Computed values

When the TiN(100)-supported Co_5 cluster (bare support) (unreacted adsorbed state) is calculated with RPBE (remark: the same calculation in r2SCAN+rVV10 missed its lab check), the energy of the heaped or upright form less the flat-lying form is -1.05 eV.
We ran DFT (PBEsol) on Mo5 cluster on freestanding monolayer MoS<sub>2</sub> with one in 16 top S atoms missing (unreacted adsorbed state) (remark: the same calculation in r2SCAN+rVV10 missed its lab check; the flat form isn't level) and found that its energy of the heaped or upright form less the flat-lying form is -1.81 eV.
We ran DFT (PBEsol) on Cu4 adsorbed on CH<sub>3</sub>-terminated α-cristobalite SiO<sub>2</sub>(101) (4.9 Si-CH<sub>3</sub>/nm²) (unreacted adsorbed state) (remark: the same calculation in r2SCAN+rVV10 missed its lab check; the flat form isn't level) and found that its energy of the heaped or upright form less the flat-lying form is -0.07 eV.
We ran DFT (PBEsol) on Ta5 cluster on Cu(100) (unreacted adsorbed state) (remark: the same calculation in r2SCAN+rVV10 missed its lab check) and found that its energy of the heaped or upright form less the flat-lying form is -0.35 eV.
When a 2-atom Au cluster on Ru(0001) (unreacted with the surface) is calculated with r²SCAN+rVV10 (remark: this method missed its lab check; the program warned about an electronic state), the energy of the heaped or upright form less the flat-lying form is 1.98 eV.
We ran RPBE on W_6/θ-TaN(0001)-Ta (clean surface, Ta-terminated) (unreacted adsorbed state) (remark: the same calculation in r2SCAN+rVV10 missed its lab check; a larger cell may hold a lower, longer shape) and found that its energy of the heaped or upright form less the flat-lying form is 0.70 eV.
When Mo_6 on clean Si(100)-p(2×2) with buckled dimers (unreacted adsorbed state) is calculated with HSE06+D3(BJ)//r²SCAN+rVV10 (remark: the same calculation in r2SCAN+rVV10 missed its lab check; an atom lies within the surface; may include a change of the surface itself; rests on an intact structure that is metastable against reacting with the surface; the program warned about an electronic state; the flat form isn't level), the energy of the heaped or upright form less the flat-lying form is -0.10 eV.
When a 6-atom platinum nucleus on the clean monoclinic HfO<sub>2</sub>(-111) surface (unreacted adsorbed state) is calculated with rev-vdW-DF2 (remark: the same calculation in r2SCAN+rVV10 missed its lab check; rests on an intact structure that is metastable against reacting with the surface; the flat form isn't level), the energy of the heaped or upright form less the flat-lying form is -0.36 eV.
We ran DFT (PBEsol) on Pt_6 on clean α-Al<sub>2</sub>O<sub>3</sub>(0001) (unreacted adsorbed state) (remark: the same calculation in r2SCAN+rVV10 missed its lab check; the flat form may be barely stable, or a saddle; the flat form isn't level) and found that its energy of the heaped or upright form less the flat-lying form is -0.10 eV.
When Ti_6 cluster on 1L-WSe<sub>2</sub> (unreacted adsorbed state) is calculated with rev-vdW-DF2 (remark: the same calculation in r2SCAN+rVV10 missed its lab check; rests on an intact structure that is metastable against reacting with the surface; the flat form isn't level), the energy of the heaped or upright form less the flat-lying form is -1.08 eV.
When Sn_6 supported on bare W<sub>2</sub>N(001) with the tetragonal β-Mo<sub>2</sub>N structure (unreacted adsorbed state) is calculated with DFT (PBEsol) (remark: the same calculation in r2SCAN+rVV10 missed its lab check; the surface is metastable, as it has a lower form), the energy of the heaped or upright form less the flat-lying form is 0.02 eV.